Calculated properties

Crystal; Case; Theory; Remark; Total energy minus the combined energy of 0.5 SrTiO₃ and 0.5 BaTiO₃, each in the perovskite structure [meV per formula unit]
SrTiO₃/BaTiO₃ superlattice (perovskite structure, (110) orientation); 2 and 2 cation planes in turn, stress-free; HSE06 on r²SCAN+rVV10 geometries; not checked against measurements; 21.6